RuI adsorbed on the Ru(0001) surface | optB88-vdW//rev-vdW-DF2 (remark: the same calculation in rev-vdW-DF2 missed its lab check; a pose with a barely broken bond is lower; some starts fell apart, so it may be short-lived) | ΔE_f (vs. Ru(s), HI(g), H₂(g)): -0.78 eV